| Compound | Case | Functional | Calculated minimum vertical band gap [eV] |
|---|---|---|---|
| normal spinel Mg$_2$O$_4$Sn | pressure: 10 GPa | HSE03 | 3.738 |